We ran LDA on PbSnO2 in P4mm (+0.5% uniaxial strain along [110]) and found that its energy relative to the unstrained cell is 0.197 meV/atom and its uniaxial stress, positive in tension is 0.696 GPa.
When ordered Ta0.5Nb0.5P in Imm2, No. 44 ((001) plane strained biaxially by +1%) is calculated with PBEsol, the energy relative to the unstrained cell is 3.436 meV/atom and the mean in-plane stress, positive in tension is 3.663 GPa.